| crystal | space group | system | functional | remark | result |
|---|---|---|---|---|---|
| Al4Ir3Pt9 | Amm2 | - | DFT-LDA | doubtful: it includes the strain energy of another functional's geometry | formation energy from the elements -0.61 eV per atom |
| CuSiTi | P63/mmc | - | r2SCAN meta-GGA | - | C33 196.2 GPa; C44 101.2 GPa; polycrystalline Poisson's ratio ν (Hill average) 0.253; polycrystalline longitudinal sound velocity 7.030 km s⁻¹; transverse elastic wave velocity in the polycrystal 4.041 km s⁻¹; Debye temperature Θ_D from the average sound velocity 560.4 K |
| Al2Ni3PdZr2 | P3m1 | - | DFT (PBEsol) | - | volume per atom 14.9 Å³ per atom |
| AlCuMg2Se4 | I-42m | - | vdW-DF | - | directionally averaged hole effective mass (harmonic mean) 1.019 mₑ; Voigt–Reuss–Hill shear modulus 19.25 GPa; Hill Young's modulus E_H 50.85 GPa; C11 62.92 GPa; C12 39.63 GPa |
| CrFI2 | Immm | - | TM | doubtful: it includes the strain energy of another functional's geometry | formation energy from the elements -1.35 eV per atom |
| Ge2Ni3Ru3Si2 | Cm | - | rev-vdW-DF2 | - | electronic density of states near the Fermi level (within about 0.2 eV) 0.706 states/eV per atom |
| MgGeSbAs | Ama2 | C2 order with 58% unlike pairs | r2SCAN meta-GGA | - | electronic density of states near the Fermi level (within about 0.4 eV) 0.243 states/eV per atom; E − E(I212121 ordering) 57.30 meV atom⁻¹ |
| Hf4N4W | I4/m | - | BLYP | - | computed band gap 0.00 eV |